First-principles data

PBEsol on HSE06 geometries predicts that a Si-for-Ga substitution paired with a N-for-As substitution in zinc-blende GaAs (F4̄3m) (Q = 0, S = 1/2, point group ~Cs) (remark: this charge is never the stable one; probably depends on the cell's size) has a total arsenic spin population of 0.41 electrons, a total gallium spin population of 0.46 electrons, a total nitrogen spin population of 0.06 electrons and a total silicon spin population of 0.07 electrons.